Within mBEEF, Ge-site Sb (next to 2 Ge and 2 Sn) in monoclinic Sn₅Ge₅Si₂ (space group Pm) (site fraction 1/10) (remark: doubtful: it includes the strain energy of another functional's geometry) is found to have a substitution energy E_sub of 0.40 eV.
Within WC, Au-site Ga in cubic Au₁₂Ge (space group Im3̄) (site fraction 1/24) (remark: doubtful: it includes the strain energy of another functional's geometry) is found to have a substitution energy E_sub of -0.74 eV.
Within AM05, Al-site Tl in trigonal Co₂AlSi₂ (space group P3̄m1) (site fraction 1/6) (remark: doubtful: it includes the strain energy of another functional's geometry) is found to have a substitution energy E_sub of 3.36 eV.
Sn substituting for Al in AuAl (space group P-6m2) (1 in 12) was studied in N12 (remark: doubtful), where its substitution energy E_sub equals 0.56 eV.
Within r²SCAN, Rh-site Zn in L12 TiRh₃ (site fraction 1/24) is found to have a substitution energy E_sub of -0.07 eV.
Within r²SCAN+rVV10, Si substituting for C (6-fold site) in Cr3C2 (space group Cmcm) (1 in 12) is found to have a substitution energy E_sub of 3.95 eV.
Within PBEsol, Li-site Pb in cubic Cs₂LiTlCl₆ (space group Fm3̄m) (site fraction 1/4) (remark: doubtful) is found to have a substitution energy E_sub of 1.78 eV.
As-site Sc in cubic Ag₃AsO₄ (space group P4̄3n) (site fraction 1/4) was studied in HSE06, where its substitution energy E_sub equals -0.41 eV.
Within r²SCAN+SOC, In substituting for Ga in Ti3MoGa2 (space group P4/mmm) (1 in 8) is found to have a substitution energy E_sub of 0.70 eV.
Within BEEF-vdW, Zn-site In in tetragonal Rh₄ZnGe₂ (space group P4/mmm) (site fraction 1/4) (remark: doubtful: it includes the strain energy of another functional's geometry) is found to have a substitution energy E_sub of 1.09 eV.
Within HSE06, Cu-site Ag in stannite-type Cu₂ZnGeTe₄ (site fraction 1/8) (remark: doubtful: it includes the strain energy of another functional's geometry) is found to have a substitution energy E_sub of 0.28 eV.
Within SevenNet-l3i5 (machine-learned potential), S-site Te (site 2 of 3) in triclinic W₂S₃Se (space group P1) (site fraction 1/18) (remark: doubtful: it includes the strain energy of another functional's geometry) is found to have a substitution energy E_sub of 1.34 eV.